We ran r²SCAN+rVV10 on Rb4HgBi2 [R-3m] and found that its conduction-band density-of-states effective mass is 0.23 m0, its effective density of states in the conduction band at 300 K is 2.7e+18 cm^-3, its energy offset of the second conduction band from the first is 1.53 eV, its hole mass is 2.9 m0, its m*$_{DOS}$,h is 9.7 m0 and its effective density of states for holes at T = 300 K is 7.6e+20 cm^-3.
We ran r²SCAN on HgZn2PuO6 [P1] and found that its conduction-band density-of-states effective mass is 4.4 m0, its effective density of states in the conduction band at 300 K is 2.3e+20 cm^-3, its energy of the next same-spin conduction band above the lowest conduction band is 0.05 eV, its spin splitting between the conduction band edges is 0.66 eV, its hole mass is 5.4 m0 and its m*$_{DOS}$,h is 5.1 m0.
When CsCrP$_2$Se$_2$S$_5$ [#5] is calculated with r²SCAN+rVV10, the conduction-band density-of-states effective mass is 8.6 m0, the effective density of states in the conduction band at 300 K is 6.3e+20 cm^-3, the energy of the next same-spin conduction band above the lowest conduction band is 0.00 eV, the hole mass is 2.2 m0, the m*$_{DOS}$,h is 3.7 m0 and the effective density of states for holes at T = 300 K is 1.8e+20 cm^-3.
When Rb$_{10}$O$_3$Br$_4$ [#139] is calculated with r²SCAN+rVV10, the conduction-band density-of-states effective mass is 0.38 m0, the effective density of states in the conduction band at 300 K is 5.9e+18 cm^-3, the energy offset of the second conduction band from the first is 0.34 eV, the hole mass is 1.6 m0, the m*$_{DOS}$,h is 4.8 m0 and the effective density of states for holes at T = 300 K is 2.6e+20 cm^-3.